compound	system	functional	remark	common logarithm of the reaction equilibrium constant at 25 °C
aqueous equilibrium [MoO3(OH)]⁻ + C6H6O2 ⇌ [MoO2(C6H4O2)(OH)(H2O)]⁻	ligand, in any protonation state: catecholate	PBE0-D3(BJ)/SMD//B3LYP-D4 with 12 explicit outer waters	not checked against measurements, and ωB97M-V/SMD's mean absolute error on binding constants is 1.8 log units	-2.0
formation of [NbO(C6H5O2)(OH)2(H2O)] from [NbO(OH)3(H2O)2] and C6H6O2 in aqueous solution with release of 2 H2O	ligand, in any protonation state: catecholate	r²SCAN-D4/SMD//B3LYP-D4 with no outer waters	not checked against measurements, and ωB97M-V/SMD's mean absolute error on binding constants is 8.1 log units	2.7